chromium monosilicide in #198 / revTPSS / unit-cell parameter a 4.555 angstrom; vs observed: a = 4.629 Å (B20 (FeSi type), X-ray diffraction)
thallium niobium sulfide (Tl4Nb2S11) in #2 / r2SCAN-L / unit-cell parameter a 8.020 angstrom / length of lattice vector b 9.012 angstrom / lattice parameter c 13.346 angstrom / unit cell angle ∠(b, c) 72.12 degrees / angle between the a and c axes 88.85 degrees / lattice angle γ 85.29 degrees